1. the reaction BH2OH* → BH2* + OH* on Ru(0001): harmonic transition-state theory on optB88-vdW//rev-vdW-DF2 (remark: the same calculation in rev-vdW-DF2 missed its lab check on barriers) base-10 logarithm of the forward reaction rate constant in s⁻¹ at 200 °C -0.5, base-10 logarithm of the forward reaction rate constant in s⁻¹ at 300 °C 1.9, base-10 logarithm of the forward reaction rate constant in s⁻¹ at 400 °C 3.6, log10(k_rev/s⁻¹) at 300 °C, per site at unit coverages 7.8, base-10 logarithm of the reactive sticking coefficient at 300 °C 0.0